{"compound": "HfTaC2", "space_group": "R-3m", "method": "r2SCAN meta-GGA", "unit-cell edge length a [Å]": 3.208, "c [Å]": 15.77, "mass density [g/cm3]": 13.59, "average nearest-neighbor distance ⟨dNN⟩ [Å]": 2.258, "min. internuclear distance [Å]": 2.245, "experiment": "Ta0.5Hf0.5C (alloy, rock salt, Fm-3m): density 13.6 g/cm³ (X-ray diffraction)"}